{"formula": "Co3Pt2Cu3 intermetallic", "sg": "Pmmm, #47", "case": "substitutional Zn on the Cu site (next to 6 Co, 2 Cu and 4 Pt), on 1 of 12 sublattice sites", "xc": "r²SCAN", "density of states N(E) averaged over approximately EF ± 0.4 eV [states/eV per atom]": 0.492, "DOS spin polarization near EF [%]": -53.35, "net spin magnetisation per cell [μB]": 26.59, "maximum spin magnetic moment on a single atom [μB]": 2.119}
{"formula": "zinc chromium aluminum sulfide (ZnCrAlS4)", "sg": "Imma, #74", "case": "substitutional Si on the Al site, on 1 of 4 sublattice sites", "xc": "r²SCAN", "substitution energy E_sub [eV]": 2.58}
{"formula": "Ni3In", "sg": "P63/mmc", "case": "As substituting for In, 1 in 6", "xc": "GGA-PBEsol", "remark": "doubtful: the average over energy may be far from the value at the Fermi level itself, and can even change the other way", "density of states N(E) averaged over approximately EF ± 0.4 eV [states/eV per atom]": 1.201}
{"formula": "TiAl2 intermetallic", "sg": "Cmmm, #65", "case": "substitutional Co on the Al site (site 3 of 3), on 1 of 24 sublattice sites", "xc": "SevenNet-0 (machine-learned potential)", "substitution energy E_sub [eV]": 0.14}
{"formula": "Pt2Pd5", "sg": "C2/m", "case": "(001) surface, 6.1 Å film", "xc": "HSE", "density of states N(E) averaged over approximately EF ± 0.2 eV [states/eV per atom]": 0.915}
{"formula": "Mg5Sc3 intermetallic", "sg": "Cmmm, #65", "xc": "r²SCAN", "a [angstrom]": 7.328, "lattice parameter b [angstrom]": 10.06, "c-axis length [angstrom]": 4.997}
{"formula": "lanthanum rhodium germanide (LaRhGe2)", "sg": "Cmcm, #63", "case": "(001)-oriented surface, 4.3 Å thick layer", "xc": "HISS", "theoretical VBM–CBM gap [eV]": 0.00}
{"formula": "Sc6GeSe2S3", "sg": "C2/m, #12", "case": "neutral interstitial Sc, 36-atom simulation cell", "xc": "OFR2", "density of states N(E) averaged over approximately EF ± 0.4 eV [states/eV per atom]": 0.501}
{"formula": "Nb3SBr7", "sg": "P3m1", "case": "sheet, 3 layers", "xc": "r2SCAN+D3(BJ)", "avg. NN distance rNN [angstrom]": 2.559, "thickness t measured between outermost atomic centres [angstrom]": 16.14, "average interlayer spacing [angstrom]": 6.352}
{"formula": "nickel tantalum oxide (NiTaO4)", "sg": "I4_1md, #109", "case": "(110)-oriented surface, 11.6 Å thick layer", "xc": "HISS", "total magnetic moment per atom [μ_B/atom]": 0.17}
{"formula": "Sn4S3SeTe4", "sg": "Cm, #8", "case": "neutral missing Sn atom (site 3 of 3), 48-atom simulation cell", "xc": "GGA-PBEsol", "density of states N(E) averaged over approximately EF ± 0.4 eV [states/eV per atom]": 0.401}
{"formula": "indium gallium arsenide (InGaAs2)", "sg": "I-42m, #121", "case": "substitutional Sn on the In site (site 1 of 2), on 1 of 8 sublattice sites", "xc": "HSE", "theoretical maximum gap around the Fermi energy [eV]": 0.497, "theoretical energy gap between occupied and unoccupied states [eV]": 0.000, "observed": "undoped Ga0.5In0.5As (alloy, F-43m): band gap 0.75 eV"}